Relaxed structures from a DFT study of interstitial H near the interface of HfO2 on GaN(0001)

They can include metastable forms and reference structures, such as a clean host or a free molecule. Learned potentials proposed many of the starting structures, and made any amorphous part.

A periodic cell (Ga75H5Hf36N75O73, charge -1), relaxed in r2SCAN:
264
Lattice="11.4785 0 0 -0.4415 11.47 0 0.3635 -0.1144 23.3649" pbc="T T T"
N 6.694 0.472 0.09
N 8.898 2.59 0.082
N 5.721 3.443 0.089
N 2.507 3.995 0.088
N 0.975 10.262 0.107
N 0.519 1.577 0.196
N 10.816 4.654 0.155
N 4.807 6.477 0.196
N 10.13 7.917 0.168
N 6.943 8.666 0.217
N 4.206 9.468 0.204
N 7.936 5.659 0.284
N 9.287 10.942 0.339
N 3.636 1.01 0.415
Ga 1.107 5.285 0.599
Ga 4.308 4.641 0.716
Ga 0.518 8.398 0.663
Ga 8.749 9.1 0.733
Ga 8.452 0.863 0.801
Ga 10.673 2.878 0.844
Ga 7.507 3.808 0.776
Ga 9.766 6.123 0.821
Ga 2.773 10.616 0.784
Ga 5.36 1.68 0.87
Ga 2.19 2.227 0.892
Ga 5.848 10.148 0.85
Ga 6.593 6.899 0.965
H 2.181 7.981 0.979
Ga -0.37 11.374 0.992
Ga 3.705 7.805 1.06
N 1.344 5.384 2.638
N 4.425 4.609 2.729
N 0.476 8.402 2.714
N 8.85 9.165 2.749
N 8.456 0.788 2.77
N 5.364 1.567 2.812
N 2.241 2.29 2.833
N 10.662 3.019 2.808
N 7.555 3.833 2.76
N 9.754 6.117 2.783
N 5.82 10.013 2.821
N 2.715 10.683 2.782
N 6.665 6.879 2.874
N -0.393 11.424 2.893
N 3.646 7.668 2.974
Ga 6.701 0.307 3.445
Ga 3.587 1.01 3.402
Ga 8.885 2.562 3.422
Ga 5.772 3.361 3.397
Ga 2.66 4.11 3.358
Ga 11.091 4.838 3.37
Ga 8.011 5.603 3.437
Ga 1.804 7.143 3.371
Ga 10.198 7.913 3.378
Ga 7.113 8.692 3.438
Ga 0.963 10.142 3.425
Ga 9.29 10.929 3.427
Ga 0.487 1.759 3.468
Ga 4.91 6.341 3.486
Ga 4.065 9.481 3.478
N 2.689 4.09 5.341
N 6.698 0.26 5.391
N 3.591 1.011 5.363
N 0.487 1.771 5.41
N 8.891 2.545 5.388
N 5.795 3.326 5.359
N 11.094 4.835 5.355
N 8.008 5.605 5.395
N 4.919 6.359 5.427
N 1.808 7.126 5.359
N 10.203 7.899 5.363
N 7.121 8.664 5.399
N 4.045 9.442 5.422
N 0.944 10.171 5.39
N 9.315 10.942 5.385
Ga 11.528 -0.023 6.007
Ga 8.459 0.756 6.03
Ga 5.361 1.529 5.978
Ga 2.265 2.294 5.973
Ga 10.656 3.063 6.028
Ga 7.565 3.819 6.006
Ga 4.459 4.579 6
Ga 1.37 5.352 6.006
Ga 9.78 6.115 6.009
Ga 6.683 6.883 6.037
Ga 3.576 7.644 6.001
Ga 0.486 8.389 6.016
Ga 8.887 9.162 6.037
Ga 5.811 9.944 6.034
Ga 2.705 10.701 6.016
N 5.38 1.502 7.922
N 2.273 2.28 7.925
N 4.481 4.574 7.945
N 11.531 -0.01 7.964
N 8.465 0.732 7.984
N 10.668 3.056 8.01
N 7.583 3.805 7.96
N 1.376 5.339 7.98
N 9.777 6.106 7.982
N 6.68 6.881 7.997
N 3.575 7.634 7.972
N 0.482 8.387 7.983
N 8.892 9.163 7.999
N 5.805 9.922 7.979
N 2.707 10.688 7.963
Ga 3.611 1.013 8.543
Ga 5.805 3.283 8.544
Ga 6.69 0.228 8.604
Ga 0.529 1.757 8.602
Ga 8.892 2.512 8.597
Ga 2.722 4.053 8.554
Ga 11.093 4.851 8.649
Ga 8.006 5.597 8.601
Ga 4.901 6.36 8.601
Ga 1.816 7.126 8.614
Ga 4.04 9.418 8.604
Ga 0.932 10.185 8.576
Ga 10.194 7.884 8.658
Ga 7.128 8.671 8.657
Ga 9.35 10.935 8.658
N 6.701 0.205 10.549
N 3.639 1.009 10.464
N 5.82 3.26 10.467
N 2.765 4.032 10.489
N 0.931 10.19 10.511
N 0.565 1.759 10.579
N 8.895 2.479 10.569
N 7.985 5.581 10.552
N 4.88 6.355 10.569
N 1.797 7.112 10.599
N 10.184 7.874 10.621
N 7.118 8.681 10.608
N 4.031 9.417 10.56
N 9.375 10.933 10.625
N 11.105 4.851 10.665
Ga 2.368 2.264 11.143
Ga 10.675 3.021 11.094
Ga 7.553 3.777 11.078
Ga 4.527 4.529 11.131
Ga 1.471 5.272 11.145
Ga 6.672 6.891 11.146
Ga 0.467 8.441 11.139
Ga 2.705 10.717 11.086
Ga 8.44 0.667 11.199
Ga 5.392 1.499 11.159
Ga 3.566 7.655 11.198
Ga 11.58 -0.028 11.275
Ga 9.705 6.114 11.323
Ga 5.77 9.944 11.287
Ga 8.88 9.156 11.367
O 10.602 2.769 12.942
O 7.535 3.654 12.947
O 4.821 4.21 12.947
O 2.082 5.242 12.946
H 8.87 9.236 12.917
O 2.503 11.016 12.866
O 5.361 1.291 12.954
O 2.51 2.374 13.03
O 6.444 6.888 12.986
O 0.632 8.601 13.011
O 0.336 0.052 13.143
O 8.311 0.587 13.124
O 9.271 6.206 13.101
O 3.402 7.854 13.078
O 5.647 9.915 13.146
Hf 8.83 2.442 13.943
Hf 1.547 7.013 13.895
Hf 0.7 1.903 14.009
Hf 6.46 5.093 14.096
Hf 3.937 0.81 14.164
Hf 5.172 8.034 14.162
Hf 3.362 4.312 14.346
Hf 1.256 10.165 14.357
O 4.726 6.025 14.604
O 11.465 5.956 14.708
Hf 6.93 11.049 14.688
Hf 9.46 6.147 15.043
O 6.874 8.965 14.966
O 9.012 4.065 15.095
O 3.124 10.418 15.144
O 1.902 0.778 15.162
O 1.485 3.398 15.188
O 10.489 1.784 15.382
O 3.992 2.519 15.443
O 2.442 5.87 15.435
O 5.596 0.383 15.531
O 1.519 8.247 15.465
O 7.799 1.667 15.564
O 7.462 6.295 15.587
O 6.071 4.06 15.762
O -0.103 10.115 15.841
O 8.6 10.672 15.882
O 4.38 8.37 16.087
O 9.733 7.911 16.237
Hf 0.725 4.92 16.363
Hf 10.738 0.129 16.701
Hf 6.016 2.207 16.718
Hf 7.863 8.78 16.667
Hf 4.241 10.374 16.828
O 10.021 5.234 16.902
Hf 2.539 2.159 17.04
Hf 9.391 3.094 16.956
Hf 3.043 7.152 16.951
O 6.302 10.175 17.097
Hf 0.026 8.55 17.237
O 4.65 5.784 17.258
O 2.432 4.262 17.373
Hf 6.669 5.425 17.438
O 0.788 6.589 17.524
O 3.616 0.491 17.647
O 0.867 1.128 17.56
O 7.55 3.43 17.606
O 11.428 3.52 17.597
O 2.138 8.956 17.778
O 6.925 7.462 17.919
O 9.831 1.386 18.066
O 4.47 2.833 18.086
O 10.681 10.169 18.247
O 6.148 0.909 18.356
O 8.228 9.533 18.689
Hf 3.774 4.74 18.811
O 4.487 9.832 18.81
Hf 10.4 5.602 18.897
O 8.417 5.744 18.896
O 3.242 6.822 18.988
O 10.368 7.618 19.093
Hf 11.579 2.206 19.201
O 5.848 4.845 19.242
Hf 6.418 10.559 19.158
O 2.281 2.424 19.282
Hf 4.303 1.155 19.591
O 10.086 3.643 19.62
Hf 2.877 8.999 19.657
Hf 7.941 7.56 19.755
Hf 9.678 10.385 20.002
O 1.716 4.912 20.122
O 2.335 10.784 20.297
O 11.343 0.572 20.413
O 1.284 7.863 20.402
O 6.442 8.897 20.439
O 8.376 0.107 20.455
O 5.714 0.032 20.727
O 5.531 2.482 20.689
O 3.989 4.719 21.02
Hf 6.16 4.392 21.137
O 10.197 5.825 21.076
O 9.102 8.65 21.051
Hf 2.52 6.456 21.163
O 6.855 6.45 21.223
O 3.89 7.988 21.191
O 0.321 2.959 21.265
O 7.932 3.37 21.263
O 11.239 9.806 21.256
O 2.986 1.469 21.419
Hf 2.287 3.329 21.381
Hf 10.977 7.748 21.413
Hf 7.09 1.302 21.478
Hf 1.441 -0.058 21.64
Hf 10.002 3.86 21.675
Hf 5.711 8.05 22.063
H 8.198 5.769 22.654
H 9.746 10.847 22.692
H 3.956 0.986 22.759
N 1.403 6.734 22.82

A periodic cell (Ga75H5Hf36N75O73, net moment 1 μB), relaxed in r2SCAN:
264
Lattice="11.4785 0 0 -0.4415 11.47 0 0.3635 -0.1144 23.3649" pbc="T T T"
N 6.723 0.427 0.073
N 8.953 2.607 0.075
N 5.778 3.38 0.074
N 2.571 3.966 0.105
N 10.978 4.725 0.136
N 4.892 6.387 0.114
N 1.824 6.989 0.083
N 10.257 7.877 0.09
N 0.977 10.279 0.066
N 0.567 1.597 0.179
N 7.008 8.635 0.198
N 4.197 9.367 0.164
N 8.012 5.64 0.264
N 9.326 10.929 0.318
N 3.672 0.975 0.37
Ga 4.372 4.573 0.713
Ga 0.571 8.43 0.68
Ga 8.821 9.078 0.717
Ga 2.799 10.589 0.747
Ga 8.485 0.852 0.775
Ga 10.734 2.916 0.815
Ga 7.548 3.791 0.773
Ga 1.263 5.253 0.782
Ga 9.84 6.111 0.817
Ga 5.856 10.084 0.829
Ga 5.396 1.629 0.867
Ga 2.247 2.197 0.893
Ga 6.63 6.864 0.937
Ga 3.541 7.618 0.865
Ga -0.343 11.395 0.975
H 2.261 8.891 1.517
N 8.471 0.764 2.745
N 7.579 3.816 2.748
N 4.447 4.572 2.715
N 0.5 8.389 2.72
N 8.881 9.137 2.719
N 5.385 1.543 2.801
N 2.269 2.261 2.829
N 10.68 3.006 2.785
N 1.36 5.32 2.751
N 9.779 6.101 2.773
N 6.671 6.855 2.844
N 3.592 7.609 2.821
N 5.827 9.976 2.788
N 2.734 10.681 2.771
N -0.373 11.416 2.875
Ga 6.715 0.273 3.424
Ga 3.615 0.992 3.409
Ga 8.904 2.536 3.406
Ga 5.801 3.336 3.391
Ga 2.698 4.063 3.398
Ga 11.088 4.804 3.407
Ga 8.024 5.587 3.424
Ga 4.899 6.326 3.427
Ga 1.8 7.102 3.401
Ga 10.212 7.891 3.386
Ga 7.13 8.666 3.407
Ga 4.062 9.418 3.405
Ga 0.979 10.143 3.43
Ga 9.31 10.913 3.407
Ga 0.506 1.749 3.459
N 5.808 3.311 5.348
N 6.705 0.239 5.368
N 3.605 0.993 5.361
N 0.499 1.761 5.401
N 8.902 2.527 5.371
N 2.707 4.066 5.36
N 11.094 4.819 5.374
N 8.015 5.593 5.378
N 4.915 6.353 5.375
N 1.815 7.112 5.365
N 10.214 7.885 5.357
N 7.133 8.649 5.366
N 4.05 9.405 5.363
N 0.954 10.16 5.383
N 9.327 10.926 5.364
Ga 8.465 0.738 6.013
Ga 5.377 1.513 5.97
Ga 2.277 2.271 5.982
Ga 10.661 3.043 6.032
Ga 7.577 3.805 5.995
Ga 4.477 4.572 5.991
Ga 1.378 5.331 6.01
Ga 9.782 6.104 6.012
Ga 6.682 6.871 6.008
Ga 3.584 7.627 5.999
Ga 0.494 8.381 6.018
Ga 8.892 9.151 6.024
Ga 5.811 9.921 6.001
Ga 2.724 10.676 5.996
Ga 11.094 11.437 5.999
N 5.386 1.495 7.91
N 2.279 2.27 7.928
N 7.586 3.799 7.947
N 4.489 4.572 7.935
N 2.717 10.677 7.944
N 11.535 -0.016 7.954
N 8.468 0.724 7.968
N 10.671 3.048 8.007
N 1.38 5.333 7.978
N 9.776 6.103 7.977
N 6.677 6.876 7.97
N 3.579 7.626 7.962
N 0.485 8.382 7.979
N 8.892 9.157 7.983
N 5.804 9.912 7.951
Ga 3.619 1.002 8.537
Ga 5.807 3.275 8.534
Ga 2.728 4.048 8.549
Ga 6.692 0.217 8.587
Ga 0.532 1.751 8.598
Ga 8.892 2.504 8.585
Ga 11.094 4.847 8.642
Ga 8.002 5.595 8.586
Ga 4.905 6.356 8.596
Ga 1.818 7.121 8.61
Ga 7.126 8.663 8.639
Ga 4.044 9.41 8.595
Ga 0.94 10.183 8.566
Ga 9.353 10.929 8.644
Ga 10.194 7.882 8.65
N 6.698 0.203 10.533
N 3.642 1.009 10.461
N 5.813 3.256 10.459
N 2.763 4.037 10.486
N 7.977 5.587 10.536
N 0.933 10.197 10.502
N 0.564 1.764 10.574
N 8.892 2.482 10.557
N 4.878 6.357 10.564
N 1.796 7.117 10.595
N 10.182 7.88 10.611
N 7.115 8.68 10.593
N 4.029 9.417 10.551
N 9.376 10.934 10.61
N 11.102 4.858 10.656
Ga 2.369 2.267 11.131
Ga 10.671 3.029 11.078
Ga 7.547 3.783 11.053
Ga 4.526 4.529 11.123
Ga 1.467 5.278 11.142
Ga 6.667 6.895 11.146
Ga 0.464 8.449 11.126
Ga 2.705 10.719 11.083
Ga 8.439 0.669 11.174
Ga 5.395 1.494 11.16
Ga 3.564 7.657 11.193
Ga 11.577 -0.021 11.26
Ga 9.698 6.119 11.304
Ga 5.768 9.943 11.273
Ga 8.875 9.16 11.355
O 10.594 2.804 12.93
O 7.51 3.671 12.921
O 4.812 4.225 12.947
H 8.852 9.248 12.905
O 2.498 11.032 12.863
O 5.366 1.287 12.963
O 2.506 2.392 13.024
O 2.069 5.266 12.95
O 6.41 6.9 12.988
O 0.622 8.63 13
O 0.327 0.084 13.132
O 8.303 0.609 13.097
O 9.239 6.232 13.077
O 3.386 7.871 13.079
O 5.63 9.931 13.132
Hf 8.812 2.469 13.907
Hf 1.535 7.047 13.891
Hf 0.696 1.936 13.988
Hf 6.455 5.105 14.088
Hf 3.919 0.831 14.164
Hf 5.137 8.04 14.182
Hf 3.358 4.348 14.342
Hf 1.23 10.2 14.339
O 4.709 6.035 14.614
Hf 6.88 11.084 14.633
O 11.439 5.984 14.68
Hf 9.431 6.188 15.016
O 6.818 9.005 14.969
O 8.945 4.107 15.058
O 1.879 0.81 15.156
O 1.485 3.415 15.202
O 3.086 10.449 15.162
O 10.461 1.845 15.367
O 2.42 5.915 15.43
O 5.565 0.395 15.541
O 7.752 1.705 15.52
O 3.98 2.54 15.451
O 1.457 8.28 15.479
O 7.434 6.33 15.576
O 6.037 4.098 15.774
O -0.149 10.164 15.802
O 8.549 10.724 15.864
O 4.298 8.382 16.112
O 9.696 7.944 16.225
Hf 0.698 4.952 16.329
Hf 7.833 8.84 16.65
Hf 10.709 0.18 16.672
Hf 6.008 2.226 16.697
Hf 4.196 10.395 16.85
Hf 9.367 3.141 16.909
O 9.987 5.262 16.857
Hf 2.519 2.213 17.038
Hf 2.985 7.137 16.999
O 6.241 10.176 17.12
Hf -0.004 8.594 17.183
O 4.654 5.857 17.301
O 2.422 4.347 17.373
Hf 6.682 5.461 17.419
O 0.841 1.202 17.545
O 0.722 6.599 17.517
O 7.537 3.449 17.589
O 11.387 3.606 17.614
O 3.552 0.518 17.694
O 6.898 7.505 17.905
O 2.058 8.913 17.857
O 9.799 1.435 18.04
O 4.433 2.838 18.092
O 10.642 10.209 18.195
O 6.112 0.923 18.344
O 8.203 9.581 18.655
Hf 3.829 4.736 18.794
O 8.424 5.797 18.813
O 4.431 9.833 18.837
Hf 10.402 5.621 18.862
O 3.082 6.734 19.062
O 10.411 7.656 19.114
Hf 11.533 2.261 19.191
O 5.87 4.857 19.246
Hf 6.381 10.573 19.153
O 2.159 2.67 19.316
Hf 4.31 1.163 19.613
O 10.065 3.715 19.633
Hf 7.924 7.59 19.705
Hf 2.852 8.949 19.709
Hf 9.64 10.485 19.945
O 11.377 0.581 20.322
O 2.338 10.746 20.33
O 8.351 0.172 20.422
O 6.443 8.923 20.427
O 5.7 0.063 20.733
O 5.537 2.515 20.685
O 1.376 5.101 20.653
O 1.338 7.899 20.811
O 3.906 4.707 20.954
O 9.034 8.755 21.003
O 10.075 5.899 21.068
O 3.995 7.931 21.118
Hf 6.158 4.416 21.156
O 6.902 6.461 21.17
O 11.17 9.872 21.223
O 11.685 2.866 21.285
O 7.929 3.417 21.265
Hf 10.836 7.843 21.293
O 2.962 1.491 21.351
Hf 2.152 3.346 21.43
Hf 2.626 6.439 21.374
Hf 7.08 1.338 21.485
Hf 1.434 -0.037 21.605
Hf 9.989 3.923 21.667
Hf 5.782 8.03 22.048
H 8.271 5.761 22.637
H 3.986 0.965 22.716
H 9.792 10.815 22.671

A periodic cell (Ga75H5Hf36N75O73, charge +1), relaxed in r2SCAN:
264
Lattice="11.4785 0 0 -0.4415 11.47 0 0.3635 -0.1144 23.3649" pbc="T T T"
N 6.735 0.444 0.064
N 8.948 2.604 0.073
N 5.777 3.35 0.07
N 2.557 3.953 0.103
N 10.96 4.71 0.137
N 4.893 6.34 0.091
N 1.776 6.985 0.071
N 10.236 7.859 0.093
N 0.976 10.238 0.11
N 0.551 1.563 0.185
N 6.987 8.62 0.175
N 7.993 5.633 0.268
N 9.309 10.912 0.32
N 3.661 0.962 0.373
N 4.135 9.319 0.371
Ga 4.365 4.521 0.713
Ga 0.537 8.411 0.697
Ga 8.823 9.058 0.719
Ga 8.503 0.865 0.782
Ga 10.728 2.902 0.819
Ga 7.54 3.78 0.78
Ga 1.236 5.232 0.775
Ga 9.823 6.094 0.824
Ga 3.467 7.418 0.837
Ga 5.996 10.151 0.777
Ga 2.713 10.633 0.824
Ga 5.383 1.617 0.875
Ga 2.227 2.191 0.891
Ga 6.614 6.842 0.949
Ga -0.362 11.368 0.992
H 4.39 9.17 1.351
N 8.456 0.755 2.745
N 7.564 3.808 2.749
N 4.432 4.561 2.71
N 1.346 5.31 2.743
N 0.501 8.382 2.698
N 8.865 9.125 2.714
N 5.807 9.969 2.747
N 5.367 1.531 2.802
N 2.254 2.247 2.827
N 10.667 2.994 2.786
N 9.765 6.092 2.775
N 6.648 6.85 2.844
N 3.561 7.608 2.773
N 2.711 10.659 2.787
N -0.391 11.402 2.886
Ga 6.698 0.265 3.427
Ga 3.596 0.982 3.422
Ga 8.891 2.53 3.414
Ga 5.787 3.327 3.398
Ga 2.681 4.05 3.4
Ga 11.075 4.793 3.412
Ga 8.009 5.58 3.43
Ga 4.871 6.322 3.425
Ga 1.779 7.093 3.4
Ga 10.21 7.883 3.383
Ga 7.115 8.66 3.409
Ga 0.955 10.125 3.443
Ga 9.292 10.903 3.416
Ga 0.491 1.738 3.468
Ga 4.033 9.409 3.452
N 5.795 3.304 5.349
N 6.69 0.229 5.365
N 3.592 0.984 5.365
N 0.487 1.753 5.404
N 8.889 2.521 5.373
N 2.694 4.059 5.358
N 11.081 4.812 5.373
N 8 5.589 5.378
N 4.896 6.349 5.368
N 1.802 7.106 5.359
N 10.205 7.88 5.351
N 7.117 8.645 5.361
N 4.037 9.395 5.376
N 0.94 10.15 5.389
N 9.312 10.919 5.366
Ga 8.452 0.733 6.018
Ga 5.363 1.507 5.975
Ga 2.264 2.265 5.99
Ga 10.649 3.037 6.038
Ga 7.564 3.8 6
Ga 4.463 4.565 5.994
Ga 1.365 5.324 6.013
Ga 9.769 6.099 6.014
Ga 6.666 6.865 6.009
Ga 3.567 7.613 6.013
Ga 0.48 8.372 6.027
Ga 8.88 9.143 6.026
Ga 5.804 9.916 6.014
Ga 2.706 10.673 6.01
Ga 11.08 11.431 6.007
N 5.376 1.491 7.912
N 2.27 2.267 7.933
N 7.576 3.796 7.949
N 4.478 4.569 7.935
N 11.525 -0.02 7.957
N 8.457 0.72 7.969
N 10.662 3.044 8.009
N 1.37 5.33 7.978
N 9.766 6.1 7.977
N 6.664 6.873 7.968
N 3.567 7.622 7.968
N 0.475 8.378 7.983
N 8.882 9.152 7.982
N 5.793 9.909 7.956
N 2.707 10.674 7.952
Ga 3.611 1 8.545
Ga 5.797 3.272 8.538
Ga 6.682 0.215 8.592
Ga 0.522 1.748 8.604
Ga 8.883 2.502 8.588
Ga 2.718 4.047 8.555
Ga 11.084 4.844 8.645
Ga 7.992 5.593 8.587
Ga 4.896 6.351 8.602
Ga 1.806 7.116 8.619
Ga 7.117 8.659 8.642
Ga 4.033 9.406 8.602
Ga 0.929 10.179 8.574
Ga 9.343 10.924 8.647
Ga 10.184 7.878 8.655
N 6.691 0.202 10.535
N 3.637 1.01 10.468
N 5.805 3.254 10.463
N 2.755 4.039 10.492
N 7.969 5.588 10.537
N 0.925 10.197 10.509
N 0.557 1.764 10.578
N 8.886 2.483 10.559
N 4.87 6.356 10.568
N 1.787 7.117 10.602
N 10.175 7.88 10.615
N 7.107 8.678 10.594
N 4.02 9.415 10.555
N 9.37 10.932 10.611
N 11.095 4.858 10.657
Ga 2.362 2.268 11.135
Ga 10.666 3.029 11.081
Ga 7.54 3.784 11.054
Ga 4.519 4.528 11.127
Ga 1.458 5.279 11.149
Ga 6.66 6.894 11.149
Ga 0.456 8.449 11.132
Ga 2.698 10.719 11.086
Ga 8.434 0.669 11.17
Ga 5.39 1.493 11.168
Ga 3.557 7.656 11.197
Ga 11.569 -0.02 11.265
Ga 9.691 6.119 11.304
Ga 5.761 9.941 11.271
Ga 8.867 9.159 11.358
O 10.595 2.81 12.935
O 7.506 3.678 12.923
H 8.842 9.249 12.908
O 2.495 11.04 12.867
O 5.377 1.281 12.973
O 2.503 2.4 13.03
O 4.808 4.227 12.952
O 2.061 5.273 12.961
O 6.403 6.902 12.992
O 0.62 8.635 13.008
O 0.325 0.093 13.139
O 8.307 0.615 13.091
O 9.238 6.232 13.079
O 3.382 7.875 13.085
O 5.626 9.934 13.13
Hf 8.809 2.476 13.902
Hf 1.536 7.056 13.9
Hf 0.696 1.945 13.991
Hf 6.45 5.107 14.09
Hf 3.919 0.834 14.166
Hf 5.133 8.041 14.183
Hf 3.354 4.357 14.344
Hf 1.225 10.211 14.336
O 4.705 6.036 14.622
Hf 6.869 11.095 14.61
O 11.441 5.993 14.692
Hf 9.43 6.191 15.013
O 6.806 9.017 14.971
O 8.947 4.11 15.061
O 1.881 0.821 15.162
O 1.484 3.422 15.221
O 3.082 10.45 15.164
O 10.457 1.853 15.377
O 2.42 5.931 15.447
O 7.74 1.707 15.506
O 3.984 2.545 15.452
O 1.445 8.289 15.495
O 5.562 0.39 15.55
O 7.434 6.331 15.574
O 6.037 4.105 15.787
O 11.323 10.177 15.801
O 8.539 10.738 15.866
O 4.29 8.38 16.122
O 9.698 7.953 16.227
Hf 0.7 4.969 16.338
Hf 7.835 8.859 16.637
Hf 10.701 0.189 16.673
Hf 6.015 2.227 16.694
Hf 9.375 3.15 16.907
O 9.987 5.268 16.862
Hf 4.19 10.394 16.85
Hf 2.521 2.219 17.028
Hf 2.99 7.143 17.022
O 6.232 10.166 17.141
Hf -0.003 8.605 17.167
O 4.658 5.874 17.323
O 2.425 4.363 17.387
Hf 6.695 5.461 17.417
O 0.84 1.216 17.546
O 7.545 3.444 17.588
O 11.391 3.629 17.637
O 0.715 6.609 17.551
O 3.546 0.519 17.694
O 6.922 7.506 17.896
O 2.069 8.916 17.873
O 9.806 1.442 18.05
O 4.434 2.836 18.09
O 10.652 10.209 18.202
O 6.11 0.928 18.358
O 8.211 9.588 18.656
Hf 3.846 4.721 18.788
O 8.424 5.775 18.82
Hf 10.41 5.606 18.87
O 4.423 9.862 18.857
O 3.116 6.758 19.12
O 10.336 7.646 19.136
Hf 11.536 2.262 19.19
O 5.88 4.846 19.248
Hf 6.383 10.577 19.155
O 2.176 2.668 19.323
Hf 4.299 1.146 19.607
O 10.066 3.707 19.648
Hf 7.974 7.598 19.663
Hf 2.852 8.985 19.727
Hf 9.644 10.492 19.949
O 11.381 0.585 20.331
O 2.321 10.775 20.336
O 8.352 0.177 20.422
O 6.449 8.906 20.414
O 1.349 5.109 20.638
O 5.698 0.061 20.75
O 5.523 2.514 20.684
O 1.311 7.912 20.787
O 3.894 4.718 20.95
O 9.024 8.774 21.021
O 10.071 5.892 21.086
Hf 6.154 4.396 21.15
O 6.912 6.455 21.157
O 3.97 8.025 21.231
O 0.222 2.864 21.295
O 7.924 3.412 21.263
Hf 2.606 6.452 21.311
Hf 10.816 7.846 21.297
O 11.163 9.88 21.25
O 2.955 1.492 21.375
Hf 2.164 3.351 21.409
Hf 7.081 1.35 21.47
Hf 1.414 -0.02 21.625
Hf 9.996 3.917 21.671
Hf 5.834 7.954 22.001
H 8.268 5.747 22.639
H 3.966 0.947 22.718
H 9.781 10.797 22.673
